First-principles data

According to TASK, the H interstitial near the SiO2/4H-SiC(1-100) interface (5.6 Å into the 4H-SiC from interface 2, bonded to 1 C at charge +1, bonded to 4 Si at charge -1) (remark: one site in one model; shallow levels aren't counted) has a stable charge with the Fermi level at the VBM of 4H-SiC of 1 e and a stable charge with the Fermi level at the CBM of 4H-SiC of -1 e.
According to LAK on r²SCAN geometries, an O atom (bonded to 2 In and 2 Ga; 2.81 Å from the defect) at an O vacancy holding one H (charge -1; as H on metal; the missing O was bonded to 2 In and 2 Ga; nearest metals In at 1.6 Å, In at 2.0 Å, Ga at 2.2 Å, Ga at 3.0 Å and Ga at 3.3 Å) in amorphous In-Ga oxide (In:Ga = 2:1) (remark: such values missed their lab check; a learned potential made the glass; it may ionize in a larger cell; metals trap two of the electrons, and in HSE06 such forms are almost never as stable as charge +1; includes a lasting rearrangement of the glass) has a quadrupole coupling C_Q of ¹⁷O of 1.93 MHz.